| crystal | case | functional | remark | transition-state level on the energy profile, with the gas-phase reactant as zero [eV] |
|---|---|---|---|---|
| the reaction Mo(CH2CHCHCH2)3* → Mo(CH2CHCHCH2)2(CH2CHCHCH)* + H* on Mo(110) precovered with 11.4 O per nm² | 1.75 nm² cell | RPBE//rev-vdW-DF2 | the layer has a lower arrangement that the search missed; a lower path may have been missed; any barrier to entering the layer is left out | 0.74 |
| step HCOOH* → COOH* + H* on DMPD-precovered Ru(10-15) (1.2 DMPD/nm²) | 1.69 nm² cell, dmpd: 2,4-dimethylpentadienyl | optB88-vdW//rev-vdW-DF2 | the same calculation in rev-vdW-DF2 missed its lab check on clean surfaces' barriers; any barrier to entering the layer is left out | -0.93 |
| dissociation of adsorbed CH3CH2I into adsorbed CH2CH2I and H on Ir(111) at an EtCp precoverage of 1.9 nm⁻² | 1.61 nm² cell | rev-vdW-DF2 | this method missed its lab check on clean surfaces' barriers; any barrier to entering the layer is left out; further bonds break past the saddle | -0.63 |